First-principles data

r2SCAN meta-GGA predicts that MoW3Si2 (Fmm2) (+2% uniaxial strain along [100]) has a volume of 14.6 Å³/atom.
DFT-LDA gives Ga5Al3As8 (Cm) a volume of 22.2 Å³/atom.